crystal  space group  case  theory  distance between Ce and its nearest neighbor O in the 0 charge state [Å]  Ce displacement from the ideal lattice site, charge state 0 [Å]  distance between Ce and its nearest neighbor O in the -1 charge state [Å]  Ce displacement from the ideal lattice site, charge state -1 [Å]
tetragonal Hf1 O4 Si1  I4₁/amd  Ce_{Hf} center  HSE06  2.21  0.00  2.28  0.00